First-principles data

* rutile TiO2, iridium substituting for titanium (Ir_Ti), charge +1, spin 1, about D2h symmetry, nucleus: Ti with 6 O at 1.88 to 2.05 Å, 3.61 Å from the atom with the most spin, mean of 4 alike: DFT-HSE06 (remark: hardly checked against measurements for such a metal) ⁴⁷Ti isotropic hyperfine coupling constant -0.23 MHz, A_dip(⁴⁷Ti) (A∥ = A_iso + 2A_dip) -0.28 MHz